Calculations on a sheet of BiSbSe2Te with HSE06@PBE yield a conduction band minimum below the vacuum level of 4.6 eV.
With PET-MAD-S 1.6+D3(BJ) (machine-learned potential), we obtain for Zr3BaO6 [R32] (under 15 GPa) an average volume per atom of 13 Å³ per atom.